DFT results

| Crystal | Case | Method | Remark | Result |
|---|---|---|---|---|
| the reaction Rh(acac)(CO)2* → Rh(acac)(CO)* + CO* on Rh(111) precovered with 10.2 H per nm² | 1.57 nm² cell, acac: acetylacetonate | harmonic transition-state theory on RPBE//rev-vdW-DF2 | may be too fast, as any rise to the separated fragments isn't counted | log10 k_fwd (s⁻¹) at 200 °C 10.1; log10 k_fwd (s⁻¹) at 300 °C 10.6; log10 k_fwd (s⁻¹) at 400 °C 11.0; log10 γ (reaction probability per gas-phase collision with the surface, no blocking by the layer, 300 °C) -5.6 |
| cleavage of hydrogen from surface-bound AlH(CH3)2I, with Al(CH3)2I and H both staying adsorbed, on Al3Ta(110) terminated by aluminum | - | harmonic transition-state theory on RPBE//rev-vdW-DF2 | the saddle is mainly another motion than the bond's breaking | log10 k_fwd (s⁻¹) at 200 °C 1.7; log10 k_fwd (s⁻¹) at 300 °C 3.3; log10 k_fwd (s⁻¹) at 400 °C 4.4; log10(k_rev/s⁻¹) at 300 °C, per site at unit coverages 6.2 |